Crystal & Space group & System & Method & Remark & Result \\
\hline
splitting of SiFCH₃* into co-products CH₃* and SiF* on the (110) face of tungsten & - & - & rev-vdW-DF2 & - & C-Si distance in the transition state (breaking bond) 2.33 Å; magnitude of the transition state's imaginary frequency (rigid slab) 271 cm-1; net Bader charge on the adsorbate in the transition state -0.45 e; zero-point correction to the forward barrier -0.03 eV \\
monoclinic (P21/c) Hf0.5Zr0.5O2 with Nb on 6.25% of the cation sites and N on 3.12% of the anion sites & - & stress-free, one quasi-random Hf15Zr15Nb2O62N2 cell & r2SCAN+rVV10 & - & density 7.881 g/cm³; effective polar phonon frequency 350 cm-1 \\
NbAl₃ & I4/mmm & Ru_Al defect, D0_22-ordered, aluminum site at Wyckoff 2b & PBEsol + defect scattering theory & not checked against measurements; only the initial slope, as a whole at.% may add far less & residual resistivity in the dilute limit (averaged over directions) 225 μΩ cm per at.% \\
gas-phase formation of Al(SiH₃)(CH₃)₂ and HCl from Al(CH₃)₂Cl and SiH₄ by silylation & - & - & transition-state theory with Eckart tunneling on r2SCAN-D4//ωB97X-D3(BJ) & not checked against measurements & log10 of the rate constant in cm³ molecule⁻¹ s⁻¹ (100 °C, high-pressure limit) -33.8; log10 of the rate constant in cm³ molecule⁻¹ s⁻¹ (200 °C, high-pressure limit) -29.3; log10 of the rate constant in cm³ molecule⁻¹ s⁻¹ (300 °C, high-pressure limit) -26.3; log10 of the rate constant in cm³ molecule⁻¹ s⁻¹ (400 °C, high-pressure limit) -24.2 \\
substitutional Nb on the Ti site in freestanding TiS₃ monolayer & - & - & HSE06 & such sites, shapes and spins missed their lab check & net spin moment (charge +1) 0.0 μB; distance from the Nb atom to its nearest neighbour, S (charge +1) 2.45 Å; Bader charge of the Nb atom (charge +1) 1.99 e; net spin moment (charge 0) 1 μB; distance from the Nb atom to its nearest neighbour, S (charge 0) 2.49 Å; Bader charge of the Nb atom (charge 0) 1.85 e \\
a-InGaZnO₄ at a low density of 4.75 g/cm³ & - & Zn atom (bonded to 4 O; 3.00 Å from the defect) at interstitial H (charge -1; as a hydroxyl; nearest metals Ga at 2.4 Å, Zn at 2.5 Å, In at 2.5 Å, Zn at 3.0 Å and In at 3.0 Å) & HSE06 on r2SCAN geometries & such values missed their lab check; a learned potential made the glass; it may ionize in a larger cell; metals trap two of the electrons, and in HSE06 such forms are almost never as stable as charge +1 & quadrupole coupling C_Q of ⁶⁷Zn 24.0 MHz \\
the reaction Ti(NH3)I* → Ti(NH2)(HI)* on N/Ti-terminated TiN(100) & - & - & harmonic transition-state theory on optB88-vdW//rev-vdW-DF2 & the same calculation in rev-vdW-DF2 missed its lab check on barriers; the barrier may be too low, as DFT didn't follow the whole path & log10 of the forward rate constant in s⁻¹ (200 °C) -8.4; log10 of the forward rate constant in s⁻¹ (300 °C) -4.5; log10 of the forward rate constant in s⁻¹ (400 °C) -1.8; log10 of the backward rate constant in s⁻¹ (300 °C) 5.0 \\
tetragonal (P42/nmc) Hf0.5Zr0.5O2 with Gd on 12.5% of the cation sites and compensating vacancies on 3.12% of the O sites & - & stress-free, one quasi-random Hf14Zr14Gd4O62 cell & r²SCAN & the same calculation in r2SCAN+rVV10 missed its lab check; the tetragonal cell is distorted, and is tetragonal only on average; nearer to cubic than to tetragonal & energy relative to the polar Pca21 phase -18.5 meV per formula unit \\
4H-SiC & P63mc & Ti on Si's site next to interstitial N, 4H polytype, charge -1, Cs symmetry, local vibrational mode: the 2nd highest of 4, an asymmetric Si-N-Ti stretch & RPBE at r2SCAN's lattice & - & harmonic wavenumber 1004 cm-1 \\
amorphous SiO2 with 4.1 OH per nm² & - & adsorbed product of the step O-H* + SiMe3Cl → O-SiMe3* + HCl, coverage 0.69 per nm² & r2SCAN on r2SCAN+rVV10 geometries & one small patch, and a learned potential made the glass; the surface is metastable, as it has a lower form; the product may have lower forms & shift of the vacuum level by the adsorbate (relative to the adsorbate-free surface) -0.09 eV \\
OsAl & Pm-3m & F trapped at a vacancy of Al & PBEsol on rescaled r2SCAN geometries & not checked against measurements; the lone vacancy reconstructs, with one Os atom moved from its own site to a site of Al & log10 of the vacancies per host atom needed to trap half of the F (100 °C) -46.0; log10 of the vacancies per host atom needed to trap half of the F (400 °C) -25.7; log10 of the vacancies per host atom needed to trap half of the F (800 °C) -16.3 \\
C11b MoSi2(110) with a flat, clean surface & - & single primitive cell in the surface plane, no lateral supercell & PBEsol + Boltzmann transport & the same calculation in r2SCAN missed its lab check on pure metals & diffuseness 1 - p of electron scattering (share of drift momentum lost, 0 if specular) 0.000; added resistivity times thickness per surface of a thick film (averaged over current directions) 0.00 μΩ cm nm; added resistivity times thickness per surface of a thick film (current along [1-10]) 0.00 μΩ cm nm; added resistivity times thickness per surface of a thick film (current along [001]) 0.00 μΩ cm nm; diffuseness 1 - p of electron scattering (share of drift momentum lost, 0 if specular) (before relaxation) 0.000; added resistivity times thickness per surface of a thick film (if it were fully diffuse) 80.69 μΩ cm nm \\
isolated neutral Cd–Lu diatomic system & - & lowest-lying state found, central collision (b = 0), energy in the centre-of-mass frame & scalar-relativistic LDA & not checked against measurements & distance of closest approach (at 1 eV) 2.271 Å; distance of closest approach (at 3 eV) 2.073 Å; distance of closest approach (at 10 eV) 1.779 Å; distance of closest approach (at 30 eV) 1.495 Å; distance of closest approach (at 100 eV) 1.201 Å; distance of closest approach (at 300 eV) 0.955 Å \\
Si₃N₄ (amorphous) & - & reaction Si-N + HF → Si-F + H-N of one molecule with one Si-N bond, for one 1.78 Å Si–N bond chosen for its low-energy transition state, attacked Si coordinated by 4 N, leaving N by 3 Si, Si–N–Si angles 116° and 125° to that bond & r2SCAN+rVV10 & a learned potential made the glass & zero-point correction to the energy of the molecule beside the bond before it reacts (relative to the free gas and the empty glass) 0.05 eV \\
bare ruthenium(0001) & - & full inhibitor layer of methanethiol (bound by MeSH → CH3S* + ½ H2), surface cell area 1.57 nm², 6.3 molecules nm⁻² & rev-vdW-DF2//r2SCAN+rVV10 & r2SCAN+rVV10 missed its lab check on layers' densities and losses & mean reaction energy per molecule -1.93 eV; reaction energy of putting back the most weakly held molecule -1.49 eV \\
OH-terminated amorphous Al₂O₃ (7.2 OH nm⁻²) & - & reaction O-H* + PH2(tBu) → O-PH2* + isobutane (PH2(tBu) = (tert-butyl)phosphine), A = 1.11 nm² per cell & optB88-vdW//r2SCAN+rVV10 & r2SCAN+rVV10 missed its lab check on barriers; one patch of a glass that a learned potential made; other bonds change too; the slab has a lower form & activation barrier (from the adsorbed state) 2.83 eV; transition-state energy (relative to the separated reactants) 1.81 eV \\
H₂O₂-induced Si–Ge bond oxidation in aqueous medium for a cluster mimicking SiGe beneath a native oxide film (Si(OSiH₃)(GeH₃)₂-GeH₃) & - & 3 additional explicit water molecules, 1 M etchant, stepwise oxidation & LC-ωPBE-D3(BJ)/SMD//B3LYP-D4 & this method missed its lab check; the change with temperature is unreliable; ωB97M-V's barriers for Ge and SiGe are far above those from measured etch rates & log10 of the Eyring rate per bond in s⁻¹ (80 °C, 1 mol/L of etchant) -6.9 \\
freestanding (111)-oriented cubic Fm-3m HfO₂ thin film with a thickness of 5 cation layers & - & clean slab with symmetry constraints & PBEsol on r2SCAN+rVV10 geometries & not checked against measurements & energy of the crystal that it was cut from relative to the bulk monoclinic (P21/c) phase 203.4 meV per cation \\
(112)[1-10] symmetric tilt boundary of C11b-WSi₂ & - & - & r²SCAN & not checked against measurements & work of separation 3.43 J/m² \\
β-Ga2O3 & C2/m & C on O's site next to N on O's site, charge 0, spin 1/2, on the O site with 3 Ga at a mean 1.87 Å and the O site with 3 Ga at a mean 1.87 Å, about Cs symmetry, nucleus: N with 1 C at 1.43 Å and 3 Ga at 1.97 to 2.06 Å, part of the defect, 1.43 Å from the atom with the most spin & r2SCAN on HSE06 geometries & this charge is never the stable one & net spin on the atom (in its Voronoi cell) 0.137 electrons \\
amorphous In-Zn oxide (In:Zn = 1:2) & - & H atom (neighbours Zn at 1.60 Å (which has 3 O), In at 2.25 Å (4 O); nearest O at 2.44 and 2.56 Å) at interstitial H (charge -1; as H on metal; nearest metals Zn at 1.6 Å, In at 2.3 Å, In at 2.5 Å, Zn at 2.8 Å and In at 3.1 Å) & HSE06 on r2SCAN geometries & such values missed their lab check, which had only other elements; a learned potential made the glass; the structure isn't a minimum in HSE06; usually not the lowest form at this charge; includes a lasting rearrangement of the glass & quadrupole coupling C_Q of ²H 0.048 MHz; field-gradient asymmetry η 0.38 \\
Pd₆Ca₅Ge₆ & Im-3m & structure optimized with r2SCAN & LAK + Boltzmann transport with a constant mean free path & not checked against measurements & transverse orbital magnetoresistance Δρ/ρ (averaged over three axes, with field times mean free path at 100 T nm) 2.6 %; transverse orbital magnetoresistance Δρ/ρ (averaged over three axes, with field times mean free path at 1000 T nm) 59 %; longitudinal orbital magnetoresistance Δρ/ρ (averaged over three axes, with field times mean free path at 100 T nm) 1.3 %; longitudinal orbital magnetoresistance Δρ/ρ (averaged over three axes, with field times mean free path at 1000 T nm) 14 % \\
SiH₃N(CH₃)₂_ads → SiH₂N(CH₃)₂_ads + H_ads on silicon-terminated CoSi₂(111) & - & - & RPBE//rev-vdW-DF2 & the saddle is mainly another motion than the bond's breaking & activation barrier from the adsorbed reactant 0.50 eV; energy of the transition state relative to the gas-phase reactant 0.57 eV \\
interstitial O in amorphous In-Ga-Zn oxide (In:Ga:Zn = 3:2:1) & - & at a site where it rests at charge 0 as a peroxide ion, with O bonded to Ga at 1.89 Å, Ga at 2.06 Å, and O bonded to Ga at 2.08 Å, In at 2.15 Å, In at 2.34 Å, Fermi level at the conduction band minimum, against ½O2 & r²SCAN & a learned potential made the glass; not checked against measurements, and a related check on crystals missed; one site in one model & formation energy (charge 0) 0.77 eV; formation energy (charge -2) -0.19 eV \\
Li and Nb co-doped wurtzite GaN (12.5% and 12.5% of cation sites, respectively) & - & zero stress, one Ga₃₆Li₆Nb₆N₄₈ special quasirandom structure (SQS), single-domain & HSE06 & not checked against measurements & elastic constant C11 280 GPa; elastic constant C12 123 GPa; elastic constant C13 85 GPa; elastic constant C33 217 GPa; elastic constant C44 82 GPa \\
reaction SiBr* + H* → HBr* + Si* on Si-terminated TiSi(210) (axes b < c < a) & - & - & r2SCAN+rVV10//rev-vdW-DF2 & not checked against measurements & reaction energy (each species adsorbed separately) 0.98 eV \\
the aqueous reaction HCl + Si(OH)3(OHf(OH)3) → Si(OH)4 + HfCl(OH)3 & - & undissociated molecules at 1 mol/L in pure water, no explicit solvent & r2SCAN-D4/SMD//B3LYP-D4 & checked against only a few measurements & Gibbs energy of reaction at 25 °C -30.2 kJ/mol \\
Pca2₁ Hf₀.₅Zr₀.₅O₂ with 18.8% Tm on cation sites, compensated by vacancies on 4.69% of O sites & - & zero external stress, random alloy modelled by one Hf₁₃Zr₁₃Tm₆O₆₁ SQS & LDA & not checked against measurements; the polar phase is strongly distorted & lattice constant a 5.183 Å; lattice constant b 5.043 Å; lattice constant c 5.081 Å \\
gaseous MnBr(CO)⁺ & - & sextet, cation of: bromo(carbonyl)manganese & ωB97X-D3(BJ) & - & Mn-Br distance 2.244 Å; Mn-C distance 2.252 Å; Br-Mn-C angle 179 degrees \\
amorphous MoO₃ with an OH density of 4.1 nm⁻², as a model of native Mo oxide & - & tetrakis(ethylmethylamido)hafnium adsorbed, A = 1.46 nm² per cell & transition-state theory on rev-vdW-DF2//r2SCAN+rVV10 & not checked against measurements; an electron probably moves on adsorption; one patch of a glass that a learned potential made & Arrhenius activation energy of molecular desorption (250 °C) 1.71 eV; log10 of the rate constant of molecular desorption in s⁻¹ (150 °C) -1.6; log10 of the rate constant of molecular desorption in s⁻¹ (250 °C) 2.4; log10 of the rate constant of molecular desorption in s⁻¹ (350 °C) 5.0; log10 of the rate constant of molecular desorption in s⁻¹ (450 °C) 6.9 \\
B20 RuSi & - & Tiᵢ defect, chemical potentials referenced to the elemental phases & HSE06 & an unsure finite-size correction; a lower state may be missing; the guest may have taken a host atom's site; a hybrid suits this metal reservoir poorly; not checked against measurements & formation energy with Fermi level in mid gap 5.01 eV; most stable charge with Fermi level in mid gap 2 e; formation energy with Fermi level at valence band top (charge +2) 4.26 eV \\
dissociation of adsorbed cyclo[CH₂CH₂CHCHCH] into adsorbed cyclopentadiene and H on the Si-terminated (111) surface of NiSi₂ & - & - & rev-vdW-DF2 & not checked against measurements & reaction energy (each species adsorbed separately) 0.18 eV \\